Calculated properties

DFT (PBEsol) gives the (100) surface of SrGaAlSe4 (space group P4/nbm) (3.8 Å film) an IP of 5.81 eV.

r2SCAN meta-GGA predicts that a (100) slab of Ni2BaSi (space group Pmmn, no. 59) (4.0 Å slab) (remark: doubtful) has an electronic density of states near the Fermi level (within about 0.2 eV) of 0.444 states/eV per atom.

PET-OMat-S (machine-learned potential) predicts that a (110) slab of AgCs5Br4 (space group I4/mmm, no. 139) (10.8 Å slab) has a surface formation energy of 0.07 J/m2.

HSE06 hybrid DFT predicts that a (001) slab of NaCl-type strontium sulfide (17.9 Å slab) has a theoretical band gap Eg of 3.50 eV. Experimentally, bulk SrS (face-centred cubic, Fm-3m) has a band gap of 4.3 eV.

HSE06+BSE predicts that a (100) slab of CdK2Cl4 (space group C2/m, no. 12) (5.7 Å slab) has a ground-state direct-exciton binding energy of 2.064 eV and a lowest bright exciton energy of 3.420 eV.

DFT (PBEsol) gives I replacing Se in Zn5CdSeTe5 (space group P3m1, no. 156) (sublattice concentration 1/4) (remark: doubtful) a total spin moment ms of the cell of 0.255 μB and a highest spin moment of any atom of 0.010 μB.

r2SCAN meta-GGA predicts that a (010) slab of GdSeO3Cl (space group Pnma, no. 62) (3.5 Å slab) has a surface formation energy of 0.48 J/m2.

BLYP predicts that CuSc5S8 (space group F-43m, no. 216) has a theoretical band gap Eg of 1.11 eV.

r2SCAN meta-GGA predicts that InAuSb2 (space group P3m1) has a cell volume per atom of 31.7 Å3/atom.

r2SCAN meta-GGA gives AlRu2Sc3 (space group P4/mmm, no. 123) a cell volume per atom of 17.4 Å3/atom.

DD-r2SCANH gives thortveitite (scandium disilicate) a theoretical widest gap in the density of states around EF of 8.142 eV and a theoretical energy gap between occupied and unoccupied states of 8.142 eV.

DFT (PBEsol) predicts that a (100) slab of GaTi3N (space group P4/mbm, no. 127) (8.5 Å slab) has a work function Φ of 2.83 eV.

DFT-LDA gives Ni2KSb2P2 (space group Immm, no. 71) an electronic density of states near the Fermi level (within about 0.4 eV) of 0.440 states/eV per atom.

r2SCAN meta-GGA gives Bi replacing P in MgBaK2P2O8 (space group P-3m1, no. 164) (sublattice concentration 1/6) (remark: doubtful) an energy of substitution of 9.10 eV.

HSE06 hybrid DFT gives Cd2Hg2ZnTe5 (space group I-4m2) a heat of formation of -0.47 eV atom⁻¹.

HSE12 gives LuNaO2 (space group R-3m, no. 166) a theoretical band gap Eg of 6.02 eV.

rVV10 gives Sn2InSbTe5 (space group Cmc21) a unit cell dimension a of 4.421 Å, a lattice parameter b of 19.75 Å, a c-axis length of 14.21 Å, a density of 5.953 g/cm3, a mean nearest-neighbor separation of 2.957 Å and a mean layer spacing of 9.877 Å.

HSE06 hybrid DFT predicts that Cr5Re (space group P-1, no. 2) has a theoretical band gap Eg of 0.00 eV.

TM gives Sn replacing Ge in Y4Ge2N (space group I4/mmm, no. 139) (sublattice concentration 1/10) an electronic density of states near the Fermi level (within about 0.4 eV) of 0.624 states/eV per atom.

SCAN gives Ga2Al3NP4 (space group Imm2, no. 44) (remark: doubtful: it includes the strain energy of another functional's geometry) a ΔH_mix relative to Ga5NP4 (Imm2) and Al5NP4 (Imm2) of 22.53 meV atom⁻¹.

rVV10 gives Bi replacing Se (site 3 of 3) in zirconium triselenide (space group P2_1/m, no. 11) (doped with 8.33% bismuth) an electronic density of states near the Fermi level (within about 0.4 eV) of 0.335 states/eV per atom.

HSE06 hybrid DFT predicts that a neutral H interstitial in SrCa3Zn8 (space group P3m1) (36-atom cell, from the pure elements) (remark: doubtful: it includes the strain energy of another functional's geometry) has a defect formation energy of 0.00 eV.

HSE06 hybrid DFT gives Co replacing Ni in nickel diphosphide (space group Pnnm, no. 58) (sublattice concentration 1/8) an energy of substitution of -0.29 eV.

HSE06 hybrid DFT predicts that Se replacing Ag in AgNCO (space group P2_1/m, no. 11) (sublattice concentration 1/8) has a theoretical widest gap in the density of states around EF of 2.444 eV, a theoretical energy gap between occupied and unoccupied states of 0.963 eV, a total spin moment ms of the cell of 1 μB and a highest spin moment of any atom of 0.479 μB.